Compound, Case, Functional, Remark, ¹⁷O QCC (C_Q) [MHz], EFG tensor asymmetry
amorphous In-Ga-Zn-O (In:Ga:Zn = 3:1:2), "O atom (bonded to 1 In and 3 Zn; to 1 In and 4 Zn without the defect; 2.88 Å from the defect) at an O vacancy holding one H (charge +1; as H on metal; the missing O was bonded to 2 In, 1 Ga and 1 Zn; nearest metals In at 2.0 Å, In at 2.2 Å, Ga at 2.3 Å, Zn at 2.9 Å and Ga at 3.3 Å)", r²SCAN, such values missed their lab check; a learned potential made the glass, 1.74, 0.37